Simulation summary

AgNb$_{5}$ (P4/mmm) | PET-OMat-S (machine-learned potential) (remark: without LO-TO splitting) | highest zone-center phonon frequency: 217 cm-1
Ga$_{2}$In$_{4}$P$_{3}$As$_{3}$ (P3m1), at 4 GPa | LDA | volume: 23.0 Å³/atom
Al$_{3}$Cu$_{2}$Ta (P4mm) | WC | density of states within about 0.2 eV of the Fermi level: 0.461 states/eV per atom
ordered Cd$_{0.25}$Zn$_{0.75}$S (Amm2) | PBEsol | formation energy: -0.76 eV/atom
LaW2Si2C (P4/mmm) | HSE06 | volume: 16.2 Å³/atom
Zn$_{2}$Cd$_{2}$MgS$_{5}$ (Imm2), +0.5% biaxial strain in the (001) plane | PET-OMat-S (machine-learned potential) | volume: 23.1 Å³/atom
TiLi$_{2}$O$_{3}$ (Cmmm) | r2SCAN | lowest optical phonon at the zone centre (negative if imaginary): -125.0 cm⁻¹
Lu3NbO7 (Cmcm) | SevenNet-l3i5 (machine-learned potential) | volume: 12.7 Å³/atom
Al$_{6}$C$_{3}$Te$_{2}$S (C2) | PBEsol | formation energy: -0.16 eV/atom
InBi$_{3}$S$_{6}$ (R3m), +1.5% biaxial strain in the (0001) plane | rVV10 | lowest optical phonon at the zone centre (negative if imaginary): 19.87 cm⁻¹
La$_{2}$SSe$_{2}$ (Immm) | MS2 (remark: doubtful: it includes the strain energy of another functional's geometry) | formation energy: -2.11 eV/atom
Ir$_{9}$FeCr$_{2}$ (P$\bar{3}$m1) | MACE-MPA-0 (machine-learned potential) | volume: 14.0 Å³/atom
TiAg$_{3}$F$_{7}$ (R3m) | TASK | mean electron effective mass: 0.97 m_e
SnIn$_{2}$Al$_{2}$O$_{8}$ (C2/m) | MS0 (remark: doubtful) | hole mass (harmonic mean over directions): 4.007 m_e
PdTa$_{3}$ (Cmmm) | HSEsol | transverse speed of sound in a polycrystal: 1.852 km/s | elastic Debye temperature: 243.6 K
PdZr$_{2}$As$_{3}$ (P$\bar{4}$m2) | r2SCAN | lattice constant a: 3.739 Å | lattice constant c: 8.112 Å | density: 7.521 g/cm³ | mean distance to the nearest neighbour: 2.721 Å | mean distance from Pd to its 8 nearest neighbours: 2.774 Å
PdNiVTi$_{5}$ (Pmm2) | PBEsol | density of states within about 0.2 eV of the Fermi level: 1.112 states/eV per atom
Cd3Pt4Hg (I4/mmm) | PET-OMAD-S (machine-learned potential) | volume: 16.8 Å³/atom
Ag$_{5}$Ni (Cmmm) | r2SCAN | volume: 16.1 Å³/atom
ordered Sn$_{0.5}$Ge$_{0.5}$ (C2/m), at 4 GPa | PBEsol | volume: 26.7 Å³/atom
VMoTe$_{4}$ (P$\bar{6}$m2), -1.5% uniaxial strain along [1-100] | B3LYP | largest spin moment on one atom: 1.317 μB
TiMnF$_{6}$ (Fm$\bar{3}$m), -2% uniaxial strain along [111] | HSE06 (remark: without LO-TO splitting) | highest zone-center phonon frequency: 665 cm-1
ZnW$_{3}$ (Pm$\bar{3}$n), on the lattice of Nb3Zn | HSE06 | calculated band gap: 0.00 eV
In$_{2}$TlKCl$_{4}$ (P2/m), on the lattice of RbTlIn2Cl4 | vdW-DF2 | calculated band gap: 2.43 eV
Hg$_{3}$CdS$_{3}$Se (R3m) | r2SCAN | formation energy: -0.38 eV/atom
BaSrCa2P2O (No. 107), -0.5% uniaxial strain along [001] | LDA | calculated smallest direct gap: 0.532 eV
AlPtIrMn (F$\bar{4}$3m) | LDA | formation energy: -0.54 eV/atom
ordered Ga$_{0.5}$Al$_{0.5}$Te (P$\bar{6}$m2) | LDA | lowest optical phonon at the zone centre (negative if imaginary): 19.91 cm⁻¹
VMgGe (P4/nmm), at 4 GPa | r2SCAN | lattice constant a: 3.777 Å | lattice constant c: 6.728 Å | density: 5.117 g/cm³ | mean distance to the nearest neighbour: 2.605 Å
Ca2ScTaO6 (I4/m) | r2SCAN | lowest optical phonon at the zone centre (negative if imaginary): -151.8 cm⁻¹ | mean electronic relative permittivity: 4.322 | long-wavelength refractive index (mean over directions): 2.079 | birefringence (extraordinary less ordinary index): 0.032
tetragonal CHN (I4mm), at 1.5 GPa | r2SCAN+D3(BJ) (remark: without LO-TO splitting) | highest zone-center phonon frequency: 3192 cm-1
CdZn$_{2}$Ge$_{3}$As$_{6}$ (C2) | r2SCAN | density of states within about 0.4 eV of the Fermi level: 0.096 states/eV per atom